First-principles data

V_Ga near the HfO₂/(110)-oriented GaAs interface (interface 2 (lower GaAs (110) vs HfO₂), 3.3 Å into GaAs, site with 4 As bonds) was studied in HISS (remark: one site in one model; a metastable level in HSE06; the defect moves or rebonds away from this site; includes a wider rearrangement of the stack; not converged with the cell's size; the same calculation in HSE06 missed its lab check), where its energy of the +3/+2 transition level relative to the valence-band edge of GaAs equals 0.67 eV.